crystal & space group & case & experiment & theory & remark & result \\
\hline
calcite LuBO3 & R-3c & Cl substituting for O, 16.7% Cl & - & mBJ & - & net spin moment of the cell 1 μB; largest spin moment on one atom 0.333 μB \\
β-N$_4$Si$_3$ & - & C substitutional on N ($\mathrm{C_{N}}$) (site 1 of 2), 12.5% C-doped & undoped N4Si3 (amorphous): band gap = 5.0 eV (stoichiometric) & r2SCAN & - & theoretical widest gap near the Fermi level 2.804 eV; theoretical gap between filled and empty levels 0.000 eV \\
VSe2 & - & Nb substituting for V in a sheet, under +1.5% of biaxial strain in its plane, 25% Nb & - & r2SCAN & not the ground state; doubtful & net spin moment of the cell 3.406 μB; largest spin moment on one atom 1.267 μB \\
CdO$_4$Zn$_3$ & Amm2, no. 38 & - & - & SevenNet-l3i5 (machine-learned potential) & - & volume 14 Å³/atom \\